Relaxed structures from a DFT study of Si(OEt)4 adsorbed on hydroxylated rutile SnO2(110), with 4.7 terminal OH and 4.7 bridging OH per nm²

They can include metastable forms and reference structures, such as a clean host or a free molecule. Learned potentials proposed many of the starting structures, and made any amorphous part.

A slab (C8H44O112SiSn48), relaxed in r2SCAN+rVV10 with the first 90 atoms held:
213
Lattice="11.7086 0 0 4.0184 10.9974 0 0 0 39" pbc="T T F"
H 0.828 0.143 5.003
H 3.453 1.976 5.006
H 6.062 3.806 5
H 8.692 5.643 5.003
H 11.317 7.475 5.007
H 13.927 9.304 5.001
O 2.922 1.295 5.444
O 5.537 3.125 5.444
O 8.164 4.962 5.444
O 10.786 6.794 5.445
O 13.402 8.622 5.445
O 4.319 10.459 5.444
H 6.565 1.755 5.693
H 9.187 3.588 5.692
H 11.807 5.422 5.694
H 2.718 7.256 5.695
H 5.341 9.089 5.694
H 7.963 10.921 5.693
O 7.095 1.01 6.107
O 9.716 2.843 6.107
O 12.337 4.676 6.109
O 3.249 6.51 6.108
O 5.871 8.343 6.108
O 8.492 10.176 6.108
O 9.669 0.12 7.24
O 12.29 1.953 7.241
O 3.202 3.786 7.242
O 5.824 5.619 7.24
O 8.445 7.452 7.241
O 11.066 9.284 7.242
Sn 2.659 1.777 7.392
Sn 5.279 3.61 7.392
Sn 7.901 5.443 7.391
Sn 10.522 7.275 7.392
Sn 13.143 9.109 7.392
Sn 4.056 10.942 7.392
Sn 8.5 1.793 7.465
Sn 11.122 3.626 7.466
Sn 2.034 5.459 7.466
Sn 4.655 7.292 7.465
Sn 7.277 9.125 7.465
Sn 9.898 10.958 7.466
O 4.719 1.633 7.638
O 7.339 3.466 7.635
O 9.961 5.299 7.638
O 12.582 7.132 7.638
O 3.494 8.965 7.635
O 6.116 10.798 7.637
O 7.262 0.776 8.745
O 9.883 2.609 8.745
O 12.504 4.442 8.746
O 3.417 6.274 8.745
O 6.038 8.107 8.745
O 8.659 9.94 8.746
O 11.658 0.071 9.449
O 2.571 1.904 9.449
O 5.192 3.738 9.449
O 7.813 5.571 9.449
O 10.434 7.403 9.45
O 13.056 9.236 9.45
Sn 1.314 0.911 10.747
O 5.114 1.058 10.712
Sn 3.936 2.744 10.747
O 7.735 2.891 10.712
Sn 6.556 4.577 10.747
O 10.356 4.724 10.713
Sn 9.178 6.41 10.747
O 12.977 6.557 10.713
Sn 11.799 8.243 10.747
O 3.89 8.39 10.713
Sn 14.42 10.076 10.748
O 6.511 10.223 10.714
Sn 7.173 0.904 10.802
Sn 9.794 2.737 10.802
Sn 12.415 4.57 10.802
Sn 3.328 6.403 10.802
Sn 5.949 8.236 10.802
Sn 8.57 10.069 10.803
O 9.226 0.759 10.857
O 11.847 2.592 10.857
O 2.76 4.425 10.857
O 5.381 6.258 10.858
O 8.002 8.091 10.858
O 10.623 9.924 10.857
O 2.657 1.782 12.054
O 5.278 3.615 12.054
O 7.899 5.448 12.054
O 10.52 7.28 12.055
O 13.141 9.114 12.055
O 4.054 10.947 12.054
O 7.122 0.978 12.847
O 9.743 2.809 12.848
O 12.366 4.642 12.849
O 3.278 6.475 12.849
O 5.897 8.309 12.849
O 8.517 10.142 12.848
O 9.642 0.166 14.044
O 12.262 1.996 14.042
O 3.174 3.83 14.043
O 5.798 5.665 14.043
O 8.418 7.498 14.041
O 11.037 9.329 14.043
Sn 11.694 0.019 14.101
Sn 2.606 1.853 14.099
Sn 5.228 3.687 14.096
Sn 7.851 5.52 14.1
Sn 10.47 7.351 14.102
Sn 13.091 9.185 14.101
Sn 5.843 0.012 14.151
O 4.665 1.699 14.192
Sn 8.466 1.847 14.156
O 7.288 3.533 14.189
Sn 11.087 3.678 14.154
O 9.909 5.364 14.192
Sn 13.708 5.513 14.159
O 12.529 7.198 14.189
Sn 4.621 7.345 14.156
O 3.442 9.031 14.193
Sn 7.241 9.177 14.156
O 6.063 10.863 14.193
O 7.21 0.845 15.446
O 9.835 2.683 15.454
O 12.454 4.508 15.454
O 3.371 6.346 15.453
O 5.987 8.182 15.456
O 8.606 10.016 15.454
O 5.139 3.816 16.148
O 11.606 0.15 16.16
O 2.514 1.979 16.156
O 7.765 5.653 16.156
O 10.376 7.481 16.16
O 12.998 9.318 16.156
O 7.675 2.95 17.238
O 12.929 6.625 17.223
O 5.063 1.119 17.267
O 10.305 4.786 17.273
O 3.838 8.455 17.261
O 6.458 10.287 17.276
Sn 1.277 0.964 17.441
Sn 3.904 2.795 17.424
Sn 6.525 4.63 17.424
Sn 9.146 6.459 17.448
Sn 11.767 8.289 17.437
Sn 14.383 10.126 17.435
Sn 7.123 0.975 17.498
Sn 9.738 2.814 17.514
Sn 12.366 4.645 17.509
Sn 3.27 6.479 17.514
Sn 5.896 8.308 17.514
Sn 8.519 10.14 17.511
O 9.197 0.801 17.658
O 11.816 2.636 17.687
O 2.742 4.467 17.66
O 5.35 6.299 17.671
O 7.973 8.134 17.674
O 10.596 9.966 17.669
O 2.695 1.747 18.793
O 5.318 3.569 18.779
O 7.924 5.402 18.794
O 10.558 7.236 18.799
O 13.173 9.072 18.795
O 4.08 10.909 18.801
H 3.231 0.995 19.194
H 5.852 2.82 19.185
H 8.452 4.642 19.199
H 11.096 6.482 19.205
H 13.717 8.321 19.194
H 4.612 10.16 19.209
O 12.165 5.221 19.413
O 6.87 1.469 19.452
O 9.384 3.255 19.454
O 3.007 6.993 19.456
O 5.627 8.787 19.465
O 8.257 10.631 19.462
H 8.771 2.595 19.813
H 6.35 0.786 19.9
H 2.457 6.347 19.929
H 5.082 8.109 19.893
H 7.719 9.955 19.9
H 12.013 4.517 20.076
H 3.302 4.186 20.571
H 11.126 2.043 20.833
H 5.503 5.312 20.863
H 1.782 1.238 21.151
H 4.451 3.083 21.324
H 12.258 7.414 21.254
C 3.901 4.016 21.474
O 12.224 3.57 21.584
C 11.685 2.244 21.747
C 4.844 5.172 21.722
H 11.196 6.103 21.77
H 4.279 6.091 21.88
H 0.601 0.209 21.979
C 1.053 1.203 21.962
C 12.058 6.711 22.068
O 13.221 5.886 22.195
H 10.983 2.26 22.585
O 3.045 3.815 22.605
Si 13.217 4.322 22.644
H 5.455 4.979 22.606
H 1.579 1.357 22.906
H 10.93 8.134 23.21
C 11.773 7.455 23.353
H 12.642 8.04 23.656
O 12.646 4.012 24.131
H 11.524 6.759 24.155
H 2.953 5.697 24.891
H 2.556 3.24 25.157
C 1.745 3.959 25.311
C 2.307 5.314 25.683
H 13.214 6.034 25.853
H 12.807 3.577 26.103
H 2.899 5.234 26.597

A slab (C8H44O112SiSn48), relaxed in r2SCAN+rVV10 with the first 90 atoms held:
213
Lattice="11.7086 0 0 4.0184 10.9974 0 0 0 39" pbc="T T F"
H 0.828 0.143 5.003
H 3.453 1.976 5.006
H 6.062 3.806 5
H 8.692 5.643 5.003
H 11.317 7.475 5.007
H 13.927 9.304 5.001
O 2.922 1.295 5.444
O 5.537 3.125 5.444
O 8.164 4.962 5.444
O 10.786 6.794 5.445
O 13.402 8.622 5.445
O 4.319 10.459 5.444
H 6.565 1.755 5.693
H 9.187 3.588 5.692
H 11.807 5.422 5.694
H 2.718 7.256 5.695
H 5.341 9.089 5.694
H 7.963 10.921 5.693
O 7.095 1.01 6.107
O 9.716 2.843 6.107
O 12.337 4.676 6.109
O 3.249 6.51 6.108
O 5.871 8.343 6.108
O 8.492 10.176 6.108
O 9.669 0.12 7.24
O 12.29 1.953 7.241
O 3.202 3.786 7.242
O 5.824 5.619 7.24
O 8.445 7.452 7.241
O 11.066 9.284 7.242
Sn 2.659 1.777 7.392
Sn 5.279 3.61 7.392
Sn 7.901 5.443 7.391
Sn 10.522 7.275 7.392
Sn 13.143 9.109 7.392
Sn 4.056 10.942 7.392
Sn 8.5 1.793 7.465
Sn 11.122 3.626 7.466
Sn 2.034 5.459 7.466
Sn 4.655 7.292 7.465
Sn 7.277 9.125 7.465
Sn 9.898 10.958 7.466
O 4.719 1.633 7.638
O 7.339 3.466 7.635
O 9.961 5.299 7.638
O 12.582 7.132 7.638
O 3.494 8.965 7.635
O 6.116 10.798 7.637
O 7.262 0.776 8.745
O 9.883 2.609 8.745
O 12.504 4.442 8.746
O 3.417 6.274 8.745
O 6.038 8.107 8.745
O 8.659 9.94 8.746
O 11.658 0.071 9.449
O 2.571 1.904 9.449
O 5.192 3.738 9.449
O 7.813 5.571 9.449
O 10.434 7.403 9.45
O 13.056 9.236 9.45
Sn 1.314 0.911 10.747
O 5.114 1.058 10.712
Sn 3.936 2.744 10.747
O 7.735 2.891 10.712
Sn 6.556 4.577 10.747
O 10.356 4.724 10.713
Sn 9.178 6.41 10.747
O 12.977 6.557 10.713
Sn 11.799 8.243 10.747
O 3.89 8.39 10.713
Sn 14.42 10.076 10.748
O 6.511 10.223 10.714
Sn 7.173 0.904 10.802
Sn 9.794 2.737 10.802
Sn 12.415 4.57 10.802
Sn 3.328 6.403 10.802
Sn 5.949 8.236 10.802
Sn 8.57 10.069 10.803
O 9.226 0.759 10.857
O 11.847 2.592 10.857
O 2.76 4.425 10.857
O 5.381 6.258 10.858
O 8.002 8.091 10.858
O 10.623 9.924 10.857
O 2.657 1.782 12.054
O 5.278 3.615 12.054
O 7.899 5.448 12.054
O 10.52 7.28 12.055
O 13.141 9.114 12.055
O 4.054 10.947 12.054
O 7.121 0.976 12.849
O 9.742 2.81 12.847
O 12.365 4.644 12.847
O 3.279 6.476 12.849
O 8.521 10.141 12.85
O 5.9 8.309 12.851
O 9.643 0.166 14.041
O 12.261 1.998 14.04
O 3.176 3.832 14.044
O 5.797 5.664 14.042
O 8.417 7.495 14.045
O 11.04 9.33 14.045
Sn 11.695 0.02 14.101
Sn 2.606 1.854 14.099
Sn 5.229 3.687 14.1
Sn 7.849 5.518 14.1
Sn 10.47 7.353 14.098
Sn 13.093 9.185 14.1
Sn 5.844 0.013 14.16
O 4.666 1.7 14.191
Sn 8.466 1.845 14.153
O 7.288 3.532 14.192
Sn 11.086 3.678 14.152
O 9.907 5.364 14.194
Sn 13.709 5.514 14.155
O 12.53 7.198 14.191
Sn 4.622 7.346 14.158
O 3.443 9.031 14.191
Sn 7.242 9.178 14.16
O 6.064 10.864 14.19
O 12.452 4.513 15.448
O 7.216 0.851 15.453
O 9.832 2.683 15.453
O 3.367 6.35 15.456
O 5.987 8.181 15.46
O 8.613 10.007 15.455
O 11.604 0.147 16.156
O 2.51 1.987 16.153
O 5.141 3.823 16.157
O 7.755 5.648 16.159
O 10.38 7.479 16.151
O 13.008 9.315 16.155
O 5.061 1.126 17.227
O 12.918 6.617 17.248
O 6.471 10.294 17.246
O 7.686 2.959 17.277
O 10.304 4.785 17.268
O 3.837 8.451 17.274
Sn 1.282 0.958 17.436
Sn 3.902 2.795 17.427
Sn 6.519 4.631 17.445
Sn 9.143 6.46 17.426
Sn 11.766 8.294 17.426
Sn 14.385 10.127 17.442
Sn 7.117 0.98 17.509
Sn 9.745 2.808 17.511
Sn 12.366 4.641 17.5
Sn 3.276 6.477 17.515
Sn 5.899 8.314 17.519
Sn 8.519 10.146 17.518
O 9.194 0.803 17.673
O 11.822 2.635 17.669
O 2.731 4.467 17.656
O 5.354 6.306 17.686
O 7.981 8.136 17.682
O 10.599 9.963 17.656
O 2.693 1.745 18.792
O 5.306 3.573 18.794
O 7.934 5.415 18.801
O 10.553 7.234 18.785
O 13.168 9.066 18.796
O 4.08 10.906 18.79
H 3.245 1.006 19.197
H 5.84 2.82 19.197
H 8.464 4.668 19.209
H 11.087 6.484 19.187
H 13.693 8.305 19.195
H 4.62 10.141 19.188
O 5.655 8.916 19.415
O 8.354 10.735 19.445
O 6.818 1.442 19.456
O 9.504 3.296 19.465
O 12.103 5.122 19.458
O 2.931 6.91 19.459
H 6.19 0.796 19.82
H 2.326 6.242 19.818
H 8.992 2.611 19.919
H 11.552 4.447 19.882
H 5.474 8.267 20.118
H 8.024 10.082 20.088
H 8.528 7.532 20.675
H 5.923 10.973 20.746
H 10.344 9.246 20.847
H 12.286 2.059 20.972
H 10.871 7.712 21.543
H 14.747 8.72 21.467
H 11.394 0.682 21.629
C 8.749 8.025 21.627
C 1.827 0.486 21.71
C 10.169 8.54 21.661
H 2.715 1.117 21.824
C 0.565 1.312 21.77
O 7.839 9.133 21.778
H 4.089 6.488 21.888
O 5.539 7.902 21.94
H 8.579 7.301 22.431
C 4.334 7.354 22.503
C 3.203 8.359 22.484
H 10.374 9.039 22.609
H 12.192 1.822 22.731
Si 6.476 9.024 22.67
H 13.989 7.889 22.832
O 5.846 10.513 22.765
H 3.42 9.213 23.128
H 4.546 7.015 23.521
O 6.699 8.49 24.185
H 8.742 10.322 24.267
H 9.217 8.814 25.064
C 8.585 9.699 25.149
C 7.13 9.303 25.279
H 6.493 10.19 25.341
H 8.901 10.266 26.027
H 6.972 8.707 26.18

A slab (C8H44O112SiSn48), relaxed in r2SCAN+rVV10 with the first 90 atoms held:
213
Lattice="11.7086 0 0 4.0184 10.9974 0 0 0 39" pbc="T T F"
H 0.828 0.143 5.003
H 3.453 1.976 5.006
H 6.062 3.806 5
H 8.692 5.643 5.003
H 11.317 7.475 5.007
H 13.927 9.304 5.001
O 2.922 1.295 5.444
O 5.537 3.125 5.444
O 8.164 4.962 5.444
O 10.786 6.794 5.445
O 13.402 8.622 5.445
O 4.319 10.459 5.444
H 6.565 1.755 5.693
H 9.187 3.588 5.692
H 11.807 5.422 5.694
H 2.718 7.256 5.695
H 5.341 9.089 5.694
H 7.963 10.921 5.693
O 7.095 1.01 6.107
O 9.716 2.843 6.107
O 12.337 4.676 6.109
O 3.249 6.51 6.108
O 5.871 8.343 6.108
O 8.492 10.176 6.108
O 9.669 0.12 7.24
O 12.29 1.953 7.241
O 3.202 3.786 7.242
O 5.824 5.619 7.24
O 8.445 7.452 7.241
O 11.066 9.284 7.242
Sn 2.659 1.777 7.392
Sn 5.279 3.61 7.392
Sn 7.901 5.443 7.391
Sn 10.522 7.275 7.392
Sn 13.143 9.109 7.392
Sn 4.056 10.942 7.392
Sn 8.5 1.793 7.465
Sn 11.122 3.626 7.466
Sn 2.034 5.459 7.466
Sn 4.655 7.292 7.465
Sn 7.277 9.125 7.465
Sn 9.898 10.958 7.466
O 4.719 1.633 7.638
O 7.339 3.466 7.635
O 9.961 5.299 7.638
O 12.582 7.132 7.638
O 3.494 8.965 7.635
O 6.116 10.798 7.637
O 7.262 0.776 8.745
O 9.883 2.609 8.745
O 12.504 4.442 8.746
O 3.417 6.274 8.745
O 6.038 8.107 8.745
O 8.659 9.94 8.746
O 11.658 0.071 9.449
O 2.571 1.904 9.449
O 5.192 3.738 9.449
O 7.813 5.571 9.449
O 10.434 7.403 9.45
O 13.056 9.236 9.45
Sn 1.314 0.911 10.747
O 5.114 1.058 10.712
Sn 3.936 2.744 10.747
O 7.735 2.891 10.712
Sn 6.556 4.577 10.747
O 10.356 4.724 10.713
Sn 9.178 6.41 10.747
O 12.977 6.557 10.713
Sn 11.799 8.243 10.747
O 3.89 8.39 10.713
Sn 14.42 10.076 10.748
O 6.511 10.223 10.714
Sn 7.173 0.904 10.802
Sn 9.794 2.737 10.802
Sn 12.415 4.57 10.802
Sn 3.328 6.403 10.802
Sn 5.949 8.236 10.802
Sn 8.57 10.069 10.803
O 9.226 0.759 10.857
O 11.847 2.592 10.857
O 2.76 4.425 10.857
O 5.381 6.258 10.858
O 8.002 8.091 10.858
O 10.623 9.924 10.857
O 2.657 1.782 12.054
O 5.278 3.615 12.054
O 7.899 5.448 12.054
O 10.52 7.28 12.055
O 13.141 9.114 12.055
O 4.054 10.947 12.054
O 7.123 0.978 12.848
O 12.365 4.642 12.849
O 3.275 6.475 12.848
O 5.896 8.309 12.847
O 8.519 10.143 12.848
O 9.744 2.81 12.85
O 9.642 0.166 14.042
O 12.261 1.997 14.044
O 3.176 3.832 14.044
O 5.797 5.664 14.04
O 8.416 7.497 14.04
O 11.039 9.331 14.044
Sn 11.693 0.02 14.1
Sn 2.606 1.854 14.097
Sn 5.229 3.687 14.099
Sn 7.849 5.519 14.1
Sn 10.469 7.353 14.1
Sn 13.091 9.186 14.101
Sn 5.845 0.015 14.155
O 4.666 1.7 14.19
Sn 8.467 1.847 14.157
O 7.288 3.532 14.191
Sn 11.087 3.68 14.159
O 9.908 5.365 14.191
Sn 13.707 5.512 14.159
O 12.529 7.199 14.191
Sn 4.62 7.344 14.153
O 3.442 9.031 14.192
Sn 7.24 9.177 14.151
O 6.062 10.864 14.193
O 8.606 10.012 15.447
O 7.212 0.851 15.455
O 9.832 2.682 15.459
O 12.457 4.509 15.455
O 3.369 6.35 15.453
O 5.986 8.182 15.453
O 11.599 0.149 16.159
O 2.515 1.981 16.15
O 5.143 3.816 16.154
O 7.758 5.646 16.156
O 10.373 7.486 16.154
O 13.003 9.322 16.157
O 5.054 1.118 17.247
O 10.315 4.795 17.246
O 12.924 6.625 17.229
O 7.681 2.952 17.271
O 3.84 8.459 17.277
O 6.458 10.284 17.267
Sn 1.279 0.962 17.425
Sn 3.902 2.796 17.425
Sn 6.521 4.628 17.441
Sn 9.145 6.457 17.436
Sn 11.764 8.294 17.429
Sn 14.382 10.13 17.445
Sn 7.12 0.979 17.514
Sn 9.743 2.815 17.518
Sn 12.363 4.648 17.518
Sn 3.271 6.479 17.509
Sn 5.899 8.306 17.51
Sn 8.52 10.14 17.499
O 9.198 0.808 17.685
O 11.825 2.637 17.681
O 2.734 4.465 17.656
O 5.348 6.302 17.673
O 7.976 8.133 17.669
O 10.593 9.966 17.657
O 2.688 1.735 18.783
O 5.303 3.568 18.795
O 7.925 5.406 18.789
O 10.555 7.244 18.793
O 13.169 9.072 18.794
O 4.088 10.914 18.8
H 3.223 0.986 19.186
H 5.829 2.807 19.194
H 8.463 4.641 19.188
H 11.107 6.504 19.198
H 13.704 8.318 19.196
H 4.618 10.168 19.209
O 9.496 3.412 19.416
O 12.195 5.232 19.446
O 6.775 1.412 19.458
O 2.972 6.942 19.456
O 5.658 8.795 19.465
O 8.256 10.621 19.457
H 6.171 0.744 19.817
H 2.346 6.295 19.822
H 5.146 8.111 19.918
H 7.704 9.947 19.88
H 9.301 2.755 20.108
H 11.86 4.577 20.085
H 12.371 2.025 20.655
H 9.767 5.465 20.753
H 2.468 3.744 20.855
H 8.421 7.534 21.002
H 2.999 2.207 21.541
H 6.844 3.114 21.543
C 12.584 2.509 21.613
H 7.528 6.139 21.617
C 2.292 3.03 21.661
C 9.669 5.953 21.727
O 11.667 3.61 21.771
C 8.402 6.771 21.784
H 7.963 0.9 21.857
O 9.38 2.346 21.919
H 10.551 6.585 21.874
H 0.704 1.774 22.408
C 8.205 1.75 22.495
C 7.051 2.727 22.543
H 2.488 3.523 22.615
Si 10.301 3.477 22.656
O 9.652 4.957 22.759
H 8.303 7.261 22.754
H 6.152 2.224 22.907
H 7.269 3.567 23.205
H 8.454 1.383 23.494
O 10.524 2.934 24.168
H 12.549 4.782 24.27
H 1.326 3.276 25.065
C 12.393 4.155 25.15
C 10.941 3.744 25.269
H 10.296 4.626 25.333
H 12.699 4.722 26.032
H 10.784 3.142 26.166

A slab (C8H44O112SiSn48), relaxed in r2SCAN+rVV10 with the first 90 atoms held:
213
Lattice="11.7086 0 0 4.0184 10.9974 0 0 0 39" pbc="T T F"
H 0.828 0.143 5.003
H 3.453 1.976 5.006
H 6.062 3.806 5
H 8.692 5.643 5.003
H 11.317 7.475 5.007
H 13.927 9.304 5.001
O 2.922 1.295 5.444
O 5.537 3.125 5.444
O 8.164 4.962 5.444
O 10.786 6.794 5.445
O 13.402 8.622 5.445
O 4.319 10.459 5.444
H 6.565 1.755 5.693
H 9.187 3.588 5.692
H 11.807 5.422 5.694
H 2.718 7.256 5.695
H 5.341 9.089 5.694
H 7.963 10.921 5.693
O 7.095 1.01 6.107
O 9.716 2.843 6.107
O 12.337 4.676 6.109
O 3.249 6.51 6.108
O 5.871 8.343 6.108
O 8.492 10.176 6.108
O 9.669 0.12 7.24
O 12.29 1.953 7.241
O 3.202 3.786 7.242
O 5.824 5.619 7.24
O 8.445 7.452 7.241
O 11.066 9.284 7.242
Sn 2.659 1.777 7.392
Sn 5.279 3.61 7.392
Sn 7.901 5.443 7.391
Sn 10.522 7.275 7.392
Sn 13.143 9.109 7.392
Sn 4.056 10.942 7.392
Sn 8.5 1.793 7.465
Sn 11.122 3.626 7.466
Sn 2.034 5.459 7.466
Sn 4.655 7.292 7.465
Sn 7.277 9.125 7.465
Sn 9.898 10.958 7.466
O 4.719 1.633 7.638
O 7.339 3.466 7.635
O 9.961 5.299 7.638
O 12.582 7.132 7.638
O 3.494 8.965 7.635
O 6.116 10.798 7.637
O 7.262 0.776 8.745
O 9.883 2.609 8.745
O 12.504 4.442 8.746
O 3.417 6.274 8.745
O 6.038 8.107 8.745
O 8.659 9.94 8.746
O 11.658 0.071 9.449
O 2.571 1.904 9.449
O 5.192 3.738 9.449
O 7.813 5.571 9.449
O 10.434 7.403 9.45
O 13.056 9.236 9.45
Sn 1.314 0.911 10.747
O 5.114 1.058 10.712
Sn 3.936 2.744 10.747
O 7.735 2.891 10.712
Sn 6.556 4.577 10.747
O 10.356 4.724 10.713
Sn 9.178 6.41 10.747
O 12.977 6.557 10.713
Sn 11.799 8.243 10.747
O 3.89 8.39 10.713
Sn 14.42 10.076 10.748
O 6.511 10.223 10.714
Sn 7.173 0.904 10.802
Sn 9.794 2.737 10.802
Sn 12.415 4.57 10.802
Sn 3.328 6.403 10.802
Sn 5.949 8.236 10.802
Sn 8.57 10.069 10.803
O 9.226 0.759 10.857
O 11.847 2.592 10.857
O 2.76 4.425 10.857
O 5.381 6.258 10.858
O 8.002 8.091 10.858
O 10.623 9.924 10.857
O 2.657 1.782 12.054
O 5.278 3.615 12.054
O 7.899 5.448 12.054
O 10.52 7.28 12.055
O 13.141 9.114 12.055
O 4.054 10.947 12.054
O 12.365 4.638 12.848
O 3.278 6.474 12.847
O 5.899 8.306 12.846
O 8.524 10.142 12.847
O 7.126 0.975 12.851
O 9.745 2.806 12.85
O 9.643 0.163 14.049
O 12.263 1.997 14.049
O 3.179 3.83 14.048
O 5.797 5.662 14.047
O 8.418 7.496 14.045
O 11.04 9.33 14.048
Sn 11.696 0.019 14.098
Sn 2.608 1.853 14.099
Sn 5.231 3.683 14.103
Sn 7.851 5.517 14.098
Sn 10.472 7.35 14.098
Sn 7.243 9.178 14.148
Sn 13.093 9.183 14.1
Sn 5.848 0.014 14.16
O 4.667 1.698 14.191
Sn 8.468 1.845 14.162
O 7.288 3.531 14.194
Sn 11.084 3.678 14.161
O 9.909 5.364 14.182
Sn 13.709 5.51 14.152
O 12.531 7.197 14.189
Sn 4.621 7.343 14.153
O 3.443 9.029 14.189
O 6.064 10.864 14.185
O 12.457 4.516 15.449
O 5.985 8.187 15.447
O 8.602 10.019 15.448
O 7.208 0.859 15.464
O 9.825 2.686 15.462
O 3.367 6.348 15.452
O 11.616 0.138 16.154
O 2.523 1.974 16.157
O 5.15 3.802 16.164
O 7.765 5.64 16.152
O 10.388 7.469 16.15
O 13.008 9.309 16.157
O 10.309 4.788 17.227
O 5.059 1.118 17.278
O 7.686 2.95 17.325
O 12.936 6.621 17.274
O 3.838 8.45 17.276
O 6.458 10.284 17.267
Sn 1.282 0.962 17.433
Sn 3.904 2.786 17.439
Sn 6.533 4.628 17.434
Sn 9.15 6.457 17.43
Sn 11.766 8.287 17.431
Sn 14.39 10.126 17.429
Sn 7.123 0.968 17.528
Sn 9.747 2.814 17.53
Sn 12.363 4.643 17.505
Sn 3.286 6.466 17.509
Sn 5.901 8.309 17.502
Sn 8.522 10.136 17.503
O 10.588 9.943 17.629
O 9.219 0.806 17.663
O 11.827 2.631 17.655
O 2.728 4.461 17.657
O 5.364 6.307 17.651
O 7.975 8.129 17.652
O 2.69 1.736 18.804
O 5.247 3.672 18.776
O 7.937 5.417 18.793
O 10.556 7.235 18.791
O 13.173 9.078 18.797
O 4.087 10.907 18.797
H 3.22 0.978 19.198
H 8.485 4.676 19.206
H 11.091 6.482 19.194
H 13.702 8.333 19.205
H 4.62 10.16 19.203
O 9.592 3.425 19.45
O 6.907 1.241 19.478
H 5.704 3.177 19.498
O 12.075 5.107 19.454
O 3.04 6.938 19.467
O 5.64 8.775 19.463
O 8.23 10.581 19.459
H 11.444 4.463 19.817
H 7.656 9.905 19.85
H 6.354 0.547 19.862
H 2.502 6.26 19.9
H 5.08 8.1 19.875
H 9.224 2.81 20.113
H 9.144 0.421 20.389
H 6.157 5.445 20.666
O 6.514 3.499 21.149
H 3.978 4.328 21.222
H 11.256 1.319 21.407
C 9.214 0.643 21.455
C 6.051 4.808 21.546
H 4.389 1.352 21.666
O 8.7 1.974 21.666
H 15.078 10.595 21.748
C 10.643 0.589 21.938
C 4.613 4.753 22.003
H 8.829 9.902 21.998
H 12.6 10.921 21.982
Si 7.197 2.388 22.133
O 6.34 1.011 22.245
H 4.253 5.762 22.22
H 6.702 5.192 22.332
C 4.941 0.974 22.535
C 8.562 10.547 22.836
H 4.514 4.151 22.908
H 10.704 0.791 23.009
H 7.485 10.48 22.999
H 4.721 1.628 23.388
O 7.282 3.148 23.576
H 9.073 10.185 23.729
H 9.962 3.351 23.751
H 8.338 1.591 24.47
C 8.123 2.657 24.622
C 9.409 3.451 24.686
H 9.193 4.508 24.849
H 10.038 3.096 25.504
H 7.562 2.746 25.555

The free adsorbate (C8H20O4Si), relaxed in r2SCAN+rVV10:
33
C8H20O4Si
Si -0.078 -0.317 0.026
C 1.935 0.179 2.708
C 0.428 0.04 2.656
O 0.017 -0.797 1.574
H 2.311 0.661 1.804
H 2.406 -0.801 2.799
H 2.229 0.783 3.569
H -0.049 1.02 2.562
H 0.054 -0.43 3.569
C -1.772 3.155 -0.817
C -0.986 1.913 -1.161
O -0.798 1.141 0.026
H -1.925 3.766 -1.708
H -2.748 2.889 -0.408
H -1.239 3.75 -0.075
H -1.52 1.313 -1.906
H -0.008 2.172 -1.58
C 3.537 -0.672 -1.532
C 2.248 -1.216 -0.964
O 1.354 -0.129 -0.72
H 3.347 -0.137 -2.463
H 4.004 0.018 -0.829
H 4.235 -1.486 -1.735
H 1.779 -1.918 -1.661
H 2.437 -1.752 -0.026
C -3.29 -1.217 -0.571
C -2.081 -2.095 -0.323
O -0.88 -1.475 -0.782
H -3.378 -0.979 -1.632
H -4.201 -1.729 -0.256
H -3.21 -0.282 -0.013
H -1.986 -2.332 0.741
H -2.171 -3.036 -0.871
